First-principles data

When monoclinic Sn3Si2C3 (Pm, No. 6) (on the lattice of Ge3Si2C3) is calculated with PBE+SOC, the near-Fermi-level density of states (DOS, window half-width ≈ 0.2 eV) is 0.073 states/eV per atom. We ran r2SCAN meta-GGA on rhombohedral Nb2Zr2HfN5 (R3m, No. 160) (+1% uniaxial strain along [0001], other dimensions held) and found that its near-Fermi-level density of states (DOS, window half-width ≈ 0.2 eV) is 0.341 states/eV per atom, its ΔE vs. the undeformed cell is 1.521 meV/atom and its uniaxial stress σ (positive in tension) is 4.322 GPa. When Mn3Ir (P63/mmc) is calculated with WC, the near-Fermi-level density of states (DOS, window half-width ≈ 0.2 eV) is 1.100 states/eV per atom. We ran DFT-LDA on cubic CdHgSb (F-43m, No. 216) and found that its near-Fermi-level density of states (DOS, window half-width ≈ 0.2 eV) is 0.526 states/eV per atom and its ⟨vF⟩ is 8.799 10⁵ m/s. We ran r2SCAN meta-GGA on monoclinic Ni2PtRuGe4 (Pm, No. 6) (+2.4% biaxial strain in the (001) plane, other dimensions held) and found that its near-Fermi-level density of states (DOS, window half-width ≈ 0.2 eV) is 0.279 states/eV per atom. We ran DFT (PBEsol) on a sheet of ZrSnSe3Te and found that its near-Fermi-level density of states (DOS, window half-width ≈ 0.2 eV) is 0.175 states/eV per atom. When a two-dimensional structure of SnNbS4 (-0.75% uniaxial strain in its plane, at right angles to a shortest lattice vector) is calculated with RPBE, the near-Fermi-level density of states (DOS, window half-width ≈ 0.2 eV) is 0.456 states/eV per atom. When rhombohedral Bi3Sn3Th2 (R-3m, No. 166) is calculated with DFT-LDA (remark: doubtful), the near-Fermi-level density of states (DOS, window half-width ≈ 0.2 eV) is 0.683 states/eV per atom. When orthorhombic ZrVCSn (Pmm2, No. 25) is calculated with LAK, the near-Fermi-level density of states (DOS, window half-width ≈ 0.2 eV) is 0.599 states/eV per atom and the ⟨vF⟩ is 3.218 10⁵ m/s. We ran DFT (PBE) on LaVZn2 (P4/mmm) (remark: not the ground state; doubtful) and found that its near-Fermi-level density of states (DOS, window half-width ≈ 0.2 eV) is 0.923 states/eV per atom. We ran optB88-vdW on orthorhombic NiPtSi2 (Pmn21, No. 31) (+1.5% uniaxial strain along [010]) and found that its near-Fermi-level density of states (DOS, window half-width ≈ 0.2 eV) is 0.274 states/eV per atom. We ran DFT-LDA on LiMg2Zn (Fm-3m) and found that its near-Fermi-level density of states (DOS, window half-width ≈ 0.2 eV) is 0.256 states/eV per atom and its ⟨vF⟩ is 10.89 10⁵ m/s. When Ru (at 4 GPa) is calculated with DFT (PBEsol), the near-Fermi-level density of states (DOS, window half-width ≈ 0.2 eV) is 0.752 states/eV per atom and the ⟨vF⟩ is 7.105 10⁵ m/s. We ran r2SCAN meta-GGA on rhombohedral InAgTe2 (R-3m, No. 166) and found that its near-Fermi-level density of states (DOS, window half-width ≈ 0.2 eV) is 0.467 states/eV per atom, its ⟨vF⟩ is 5.654 10⁵ m/s, its G_VRH is 20.14 GPa, its Hill Young's modulus EH is 53.93 GPa, its total energy with respect to the I-42d structure is 115.0 meV/atom and its Voigt-Reuss-Hill Poisson ratio ν_VRH is 0.339. When monoclinic ordered PtGe0.25Si0.75 (Pm, No. 6) is calculated with DFT-LDA, the near-Fermi-level density of states (DOS, window half-width ≈ 0.2 eV) is 0.254 states/eV per atom. We ran DFT-LDA on TiRu (Pm-3m) (on the lattice of TiCo) and found that its near-Fermi-level density of states (DOS, window half-width ≈ 0.2 eV) is 0.259 states/eV per atom and its ⟨vF⟩ is 7.849 10⁵ m/s.